Calculated properties

formula; space group; functional; remark; net magnetic moment [μB per atom]
CaPtOF2; Pmmm, No. 47; DFT (r2SCAN); the magnetic order is undecided; 0.01
TiGeSi; Cmcm, No. 63; DFT (r2SCAN); -; 0.00
Ba5GeN2; P21/m; r²SCAN+rVV10; the magnetic order is undecided; 0.06
layered LiVO2; R-3m; r²SCAN+U; the magnetic order is undecided; 0.00
AgCo2O4; P2/m, No. 10; r²SCAN+U; the magnetic order is undecided; 0.00
Bi2SnO6; P312, No. 149; DFT (r2SCAN); -; 0.00
MnScTiO5; P4mm, No. 99; r²SCAN+U; the magnetic order is undecided; 0.50
NaV3O6; P21/c, No. 14; DFT (r2SCAN); -; 0.40
Ti2Co2NiCuZnIn; P4/nmm, No. 129; DFT (r2SCAN); the magnetic order is undecided; 0.00
LuFe4Si2; Cmmm, No. 65; DFT (r2SCAN); -; 1.28
La2Te3; P42/nmc; r²SCAN+rVV10; -; 0.00
SnGe2Sb; Imma, No. 74; r²SCAN+rVV10; -; 0.00
TlAgSe; P4/nmm, No. 129; DFT (r2SCAN); -; 0.00
TiSi2N4; C2/m, No. 12; DFT (r2SCAN); -; 0.00
LiBa4GaSb4; I222, No. 23; r²SCAN+rVV10; -; 0.00
TaW2Ge; C2/m, No. 12; DFT (r2SCAN); -; 0.00
Cu5Se3; P21/c, No. 14; r²SCAN+rVV10; -; 0.00
Sc2Zr2O7; Amm2; DFT (r2SCAN); -; 0.00
Zr2(CN2)N2; Immm, No. 71; DFT (r2SCAN); -; 0.00
Ti2Au5As2; Pmc21, No. 26; r²SCAN+rVV10; -; 0.00
LuIrO4; C2/m, No. 12; DFT (r2SCAN); -; 0.00
Mn3NiSi; P213, No. 198; DFT (r2SCAN); -; 0.00
Ba2BiGaO5; Pbcm; r²SCAN+U; -; 0.00
Ca6Cu5PS7; P63/mmc, No. 194; DFT (r2SCAN); -; 0.00